First-principles data

r2SCAN+U ΔSCF, scaled to measurement gives CaAl2Se4 (space group Fddd) an estimated lowest 4f→5d absorption energy of Ce³⁺ of 2.92 eV.
As measured, Pb (Fm-3m) has a density of 11.35 g/cm³ (at STP) and a cohesive energy of 195.1 kJ/mol (sublimation enthalpy to atoms at 298 K). DFT (r2SCAN) predicts that Pb (space group Fm-3m, #225) has a D_calc of 11.03 g/cc, a cohesive energy (E_coh) of 2.82 eV atom⁻¹ and a DOS at the Fermi level of 0.49 per eV per atom.
DFT (r2SCAN) predicts that AlCoFe (space group P3m1, #156) has a total magnetic moment per atom of 1.10 μB per atom.
r2SCAN+rVV10 predicts that NaCuCO7S (space group P21, #4) has a total magnetic moment per atom of 0.00 μB per atom.